First-principles data

When Cd1 Hf1 Zn4 (space group P4/mmm, no. 123) is calculated with DFT (r2SCAN), the density is 9.316 g/cm³, the mean distance to the nearest neighbour is 2.697 Å, the lattice constant a is 3.085 Å, the lattice constant c is 10.35 Å and the mean distance from the Cd site to its 14 nearest neighbours is 3.003 Å.

We ran DFT (LDA) on InAsO4 (space group I41/amd) and found that its shear modulus (Hill average) is 59.56 GPa, its Young's modulus (Hill average) is 159.1 GPa, its elastic constant C11 is 246.5 GPa, its elastic constant C12 is 66.50 GPa and its elastic constant C13 is 128.9 GPa.

When Hg2 Mg1 S3 (space group Cc, no. 9) is calculated with hybrid DFT (HSE06), the computed smallest direct gap is 1.615 eV.

We ran rMS-RPBEl on Ir1 Pt2 Zn1 (space group P4/mmm, no. 123) and found that its formation energy is -0.16 eV/atom.